Computed values

Calculations on a Ga atom (neighbours O at 1.86, 1.86 and 1.87 Å; H at 1.54 Å; nearest metal Zn at 2.85 Å; 1.54 Å from the defect) at an O vacancy holding one H (charge -1; as H on metal; the missing O was bonded to 2 Ga and 1 Zn; nearest metals Ga at 1.6 Å, Zn at 1.7 Å, Ga at 2.1 Å, Ga at 3.1 Å and Zn at 3.5 Å) in amorphous InGaZnO4 (cooled at 3 K/ps) with HSE06 ΔSCF on r2SCAN geometries (remark: not checked against measurements; a learned potential made the glass; it may ionize in a larger cell; metals trap two of the electrons, and in HSE06 such forms are almost never as stable as charge +1; without the cell's charged background, about 0.2 eV higher per unit of positive charge) yield a Ga 2p binding energy relative to the average for gallium in the defect-free film of -0.30 eV.